DFT results

- AgOCN in P2₁/m, #11: r2SCAN+D4 magnetization M 0.00 Bohr magnetons per atom